First-principles data

## Hf (space group P63/mmc), in shear on (0001) along [2-1-10], other stresses relaxed
r2SCAN results
shortest interatomic distance d(Hf–Hf) at the highest stress for pairs that were neighbours before straining: 2.97 angstrom
max. Hf-Hf interatomic distance at max. stress (zero-strain neighbor list): 3.41 angstrom